Simulation summary

Crystal & Space group & Case & Method & Remark & Result \\
\hline
Cu$_3$Ga$_3$SiSe$_8$ & P$\bar{4}$ & substitutional N impurity at the Se site ($\mathrm{N_{Se}}$), site 4h at 0.25 0.25 0.39 & HSE06 & further charges may be stable & transition level ε(1-/0) measured from the VBM 0.33 eV; transition level ε(1-/0) measured down from the CBM 1.65 eV \\
B1 CaSe & - & substitutional Li impurity at the Ca site ($\mathrm{Li_{Ca}}$) & DD-RSH-CAM & further charges may be stable & transition level ε(1-/1+) measured from the VBM 0.36 eV; transition level ε(1-/1+) measured down from the CBM 3.24 eV \\